Crystal; Symmetry; Method; Formation energy [eV/atom]
CoTcCl6; P2/m; r2SCAN+U+rVV10; -0.99
Mg2SiS4; I-42m; HSE06 hybrid DFT; -1.22
CsKHg2F6; P63/mmc; r2SCAN meta-GGA; -2.11
Y3Au2; P4/mbm; DFT (PBE); -0.73